Calculated properties

Compound  Symmetry  Functional  Calculated least direct gap [eV]
Cs4MoO4(O2)  C2  HSE06  2.53